Crystal; Case; Theory; Remark; Electron affinity (EA) [eV]
PtSSe; isolated sheet; PBEsol; doubtful; 4.13
Cu2WS4 (copper tungsten sulfide); isolated sheet, isotropic in-plane strain of +1%; WC; -; 4.13